First-principles data

formula; case; theory; remark; infrared intensity (per cell, summed over both in-plane directions) [km/mol]
alpha-cristobalite SiO2 (101) surface carrying 4.9 × 10¹⁴ single silanols/cm²; "band of the bend of CH bonded to two C and Hf (the 5th highest in wavenumber of 7 such; one mode per cell) at the reacting site after the step O-H* + Hf(MeCp)2Me(OMe) → O-Hf(MeCp)Me(OMe)* + MeCpH, in-plane cell area of 1.6 nm²"; PBEsol; "not checked against measurements; the product may have lower forms; rough, from few k-points"; 15